Calculated properties

formula  symmetry  system  theory  remark  Fermi contact term for ⁶⁹Ga [MHz]  b(⁶⁹Ga) (axial hf term, A∥ = a + 2b) [MHz]
wurtzite gallium mononitride  P6<sub>3</sub>mc  Fe dopant on a Ga site neighboring a Be dopant on a Ga site, charge 0, spin 3, about C1 symmetry, nucleus: Ga with 4 N at 1.93 to 1.95 Å, 3.16 Å from the atom with the most spin  DD-PBE0 on HSE06 geometries  a state with opposed spins is lower; not HSE06's ground state; the isotropic part lacks core polarization  -10.0  0.78
beta-gallia  -  Zn dopant on a Ga site neighboring an In dopant on a Ga site, charge 0, spin 1/2, on the Ga site with 4 O at a mean 1.84 Å and the Ga site with 6 O at a mean 2.00 Å, about Cs symmetry, nucleus: Ga with 6 O at 1.92 to 2.08 Å, 2.05 Å from the atom with the most spin, mean of 2 alike  HSE06  the isotropic part lacks core polarization  -50.8  -0.64